Simulation summary

| compound | space group | case | theory | mean of the two principal surface stresses (tension positive) [N/m] |
|---|---|---|---|---|
| lead polonide | Fm3̄m | (1 1 0) facet, PbPo termination above PbPo | r2SCAN+rVV10 | 0.5 |